Calculated properties

formula; space group; case; theory; remark; result
RuAl; Pm-3m; Zr on Ru's site; RPBE + defect scattering theory; "not checked against measurements; may not be converged with the cell's size"; dilute-limit defect resistivity per at.% 9.34 μΩ cm per at.%
rutile GeO₂; P4₂/mnm; Ga_{Ge}, 1×10²⁰ cm⁻³ of defects in the -1 charge state, neglecting phonon-carrier scattering; HSE06 (partly with r2SCAN force constants) + T-matrix and Boltzmann transport; the same calculation in r2SCAN missed its lab check on dopants that give free carriers; "average mass-only phonon-defect scattering rate at 1.5 THz 0.00025 ns⁻¹; average mass-only phonon-defect scattering rate at 2 THz 0.00084 ns⁻¹; average mass-only phonon-defect scattering rate at 3 THz 0.0052 ns⁻¹; average mass-only phonon-defect scattering rate at 4 THz 0.028 ns⁻¹; average mass-only phonon-defect scattering rate at 6 THz 0.28 ns⁻¹; average mass-only phonon-defect scattering rate at 8 THz 0.22 ns⁻¹"
gaseous CrF5; -; name: chromium pentafluoride; ωB97M-V without VV10//ωB97X-D3(BJ); -; electric dipole moment 0.54 D
a-In–Ga–Zn–O with cation ratio In:Ga:Zn = 4:1:1; -; "O atom (neighbours Ga at 1.88 Å (which has 4 O), In at 2.10 Å (5 O), In at 2.11 Å (4 O); 2.62 Å from the defect) at an O vacancy (charge 0; the missing O was bonded to 4 In; nearest metals In at 1.7 Å, In at 1.9 Å, In at 2.4 Å, In at 2.7 Å and In at 3.5 Å)"; HSE06 on r2SCAN geometries; "such values missed their lab check; a learned potential made the glass"; "oxygen-17 quadrupolar coupling C_Q 2.64 MHz; electric field gradient asymmetry parameter 0.24"
a-In–Ga–Zn–O with cation ratio In:Ga:Zn = 1:3:2; -; "Zn atom (bonded to 4 O; 2.67 Å from the defect) at interstitial H (charge +1; as a hydroxyl; nearest metals Zn at 2.4 Å, In at 2.4 Å, Zn at 2.5 Å, Zn at 2.7 Å and Zn at 2.7 Å)"; HSE06 on r2SCAN geometries; "such values missed their lab check; a learned potential made the glass"; ⁶⁷Zn C_Q -21.3 MHz
surface reaction CH₂CHO_ads → CH₂CO_ads + H_ads on single-crystal Ir(111); -; -; RPBE//rev-vdW-DF2; not checked against measurements; reaction energy for separately adsorbed reactants and products -0.33 eV
isolated neutral Xe–Ta atom pair; -; lowest electronic state found, relative to the separated-atom limit; scalar-relativistic r2SCAN; not checked against measurements; "E_int at R = 0.4 Å 8455.9 eV; E_int at R = 0.45 Å 5840.9 eV; E_int at R = 0.5 Å 4171.2 eV; E_int at R = 0.6 Å 2286.3 eV; E_int at R = 0.7 Å 1311.0 eV; E_int at R = 0.8 Å 779.4 eV"
the reaction Al(CH3)3Cl* → Al(CH3)2Cl* + CH3* on Al/Ir-terminated IrAl(110); -; -; harmonic transition-state theory on RPBE//rev-vdW-DF2; -; "log10(kf/s⁻¹) at 200 °C 12.3; log10(kf/s⁻¹) at 300 °C 12.3; log10(kf/s⁻¹) at 400 °C 12.4; log10 of the backward rate constant in site⁻¹ s⁻¹ at 300 °C and unit coverages 1.7"
a Ge dangling bond (backed by three Ge) with added F near the interface of Al2O3 on Ge(001); -; 0.5 Å into the Ge from interface 2, the lower (001) face of Ge against Al2O3; DFT (r2SCAN); "one site in one model; shallow levels aren't counted; a lower structure may be missing; the defect moves or rebonds away from this site"; defect charge stable across the Ge bandgap 0.00 e
Ru(0001) with 1.0 Cl per nm² on its terrace; -; etch step *Ru + *Cl → RuCl(g) (the Ru is an adatom, and takes Cl from the terrace), 1.01 nm² cell; rev-vdW-DF2//r2SCAN+rVV10; "not checked against measurements; the open-shell product is less sure"; "energy change of reaction through to fully separated products 5.91 eV; desorption energy of the gaseous product from its lowest adsorbed form found 5.88 eV"
C vacancy near the interface of SiO2 on 4H-SiC(1-100); -; in 4H-SiC, d = 5.6 Å from interface 1, site CN = 4 (Si); hybrid DFT (HSE06); "one site in one model; this method missed its lab check"; isotropic Si-29 hyperfine coupling constant of the atom with the largest spin density, charge state -2 -178.2 MHz
amorphous InGaZnO4; -; "O atom (neighbours Ga at 1.88 Å (which has 5 O), Zn at 2.10 Å (5 O), In at 2.14 Å (5 O), In at 2.35 Å (5 O); 2.62 Å from the defect) at an O vacancy (charge 0; the missing O was bonded to 3 In and 1 Zn; nearest metals Zn at 1.6 Å, In at 2.0 Å, In at 2.3 Å, In at 2.5 Å and Zn at 3.0 Å)"; r2SCAN with half a core hole; "such values missed their lab check; a learned potential made the glass"; "defect-induced shift of the same atom's O K-edge onset -0.90 eV; O K-edge absorption centroid shift relative to the same atom without the defect -0.06 eV"
the aqueous cleavage of the Si-C bond of Si(OH)2F-CH3 (a cluster model of a low-k organosilicate) by HF; -; 3 further explicit waters, etchant at 1 mol/L, associative path; ωB97M-V/C-PCM//B3LYP-D4; "this method missed its lab check; the change with temperature is unreliable"; base-10 logarithm of the per-bond Eyring rate in s⁻¹ at 80 °C and an etchant concentration of 1 mol L⁻¹ -12.1
3C-SiC; F4̄3m; Hf_{Si}, charge state 0, 1×10²⁰ defects per cm³; PBEsol (partly with r2SCAN force constants) + T-matrix and Boltzmann transport; "the same calculation in r2SCAN missed its lab check; from a small supercell, whose images affect the defect strongly"; "mean defect-induced phonon scattering rate at 2 THz 5.5 ns⁻¹; mean defect-induced phonon scattering rate at 3 THz 220 ns⁻¹; mean defect-induced phonon scattering rate at 4 THz 390 ns⁻¹; mean defect-induced phonon scattering rate at 6 THz 83 ns⁻¹; mean defect-induced phonon scattering rate at 8 THz 89 ns⁻¹; mean defect-induced phonon scattering rate at 12 THz 73 ns⁻¹"
clean W(110) single-crystal surface; -; ordered monolayer of the phosphonic acid C6H7O3P (R-PO(OH)2 → RPO3H* + ½ H2, R = phenyl), 2-molecule cell, 4.04 molecules/nm²; rev-vdW-DF2; -; "average number of bonds anchoring the adsorbate to the surface 3 per molecule; average distance from the adsorbate's O to the surface W atoms it is bonded to 2.27 Å"
Cl at the Cu(111)/TaN(0001) coincidence interface with Ta-terminated WC-type TaN; -; 1 solute per 0.66 nm², 4:3 surface unit cell match, twist angle 30°, TaN strain -0.6% and -0.6%; DFT (r2SCAN); "not checked against measurements; an idealized interface, with no sites tried inside the TaN"; solute segregation energy to the lowest-energy site from a substitutional site in bulk Cu (negative if bound) -0.53 eV
Cu; Fm3̄m; F-S complex formed by replacing two Cu atoms with one F and one S, 108-site supercell, 2.91 Å apart, on lattice sites 2.53 Å apart, sharing no host neighbours; RPBE on rescaled r2SCAN geometries; the same calculation in r2SCAN missed its lab check on indium's pairs in Cu and Ag; E_bind (> 0 attractive, < 0 repulsive) 0.388 eV
Y on Mo's site in free-standing monolayer 2H-MoTe2; -; -; rev-vdW-DF2; such values missed their lab check; "trap level Et − Ev (+/0) -0.19 eV; trap depth Ec − Et (+/0) 1.30 eV; CTL (+1/0) w.r.t. vacuum -5.27 eV; trap level Et − Ev (0/-) 0.49 eV; trap depth Ec − Et (0/-) 0.61 eV; CTL (0/-1) w.r.t. vacuum -4.59 eV"
gas-phase ion-pair formation e⁻ + C2HF3 → CHF=CF⁺ + F⁻ + e⁻; -; parent molecule: trifluoroethylene; CCSD(T)//ωB97X-D3(BJ); "not checked against measurements; a ground state's spin is unsure"; Eth (thermochemical, 0 K) 11.93 eV
P42/nmc-phase Hf₀.₅Zr₀.₅O₂ with 6.25% Al cation substitution, charge-compensated by vacancies on 1.56% of O sites, plus uncompensated vacancies on another 1.56% of O sites; -; fully relaxed, single Hf₁₅Zr₁₅Al₂O₆₂ SQS; hybrid DFT (HSE06); "not checked against measurements; the tetragonal cell is distorted, and is tetragonal only on average"; "short lattice constant of the pseudocubic cell 5.052 Å; length of the middle pseudocubic axis 5.053 Å; largest pseudocubic lattice parameter 5.181 Å"
Ge vacancy near the heterointerface of Si₀.₅Ge₀.₅ coherently grown on Si(001); -; 2.1 Å from interface 1 on the Si₀.₅Ge₀.₅ side, at a site with 2 Ge and 2 Si nearest neighbours; HISS; "one site in one model; the same calculation in HSE06 missed its lab check"; "Et − Ev (0/-1), Si₀.₅Ge₀.₅ 0.46 eV; Et − Ev (-1/-2), Si₀.₅Ge₀.₅ 0.72 eV"
free-standing (001) slab of polar orthorhombic (Pca21) Hf₀.₅Zr₀.₅O₂ with 12 cation layers; -; bulk polarization along c, layer-by-layer Hf/Zr ordering, no adsorbates, face labels follow the as-cut polarization; r2SCAN+rVV10; "not checked against measurements; the film left that phase as it relaxed, and what it became depends on the search"; "ECoN in cation layer 1 (numbered from the positive face of the polarization) 4.7; ECoN in cation layer 2 (numbered from the positive face of the polarization) 5.8; ECoN in cation layer 3 (numbered from the positive face of the polarization) 6.4; ECoN in cation layer 4 (numbered from the positive face of the polarization) 6.5; ECoN in cation layer 5 (numbered from the positive face of the polarization) 6.6; ECoN in cation layer 6 (numbered from the positive face of the polarization) 6.5"
N₂O/Si(100)-(2×1) with OH and H on opposite ends of each dimer and every OH on the same side of the row; -; undissociated, 0.85 molecules/nm²; RPBE-D3//r2SCAN+rVV10; "not checked against measurements; at best metastable, as a reacted form is lower in r2SCAN+rVV10"; adsorption energy, negative when adsorption is favourable -0.21 eV
freestanding MgO thin film with (110) surfaces and 5 cation layers derived from the Fm-3m rocksalt structure; -; clean surface; HSE06 on r2SCAN+rVV10 geometries; "this method missed its lab check; the k-mesh can miss a band edge"; ionization energy (IE) from the bulk VBM to the mean vacuum level of the two faces 6.71 eV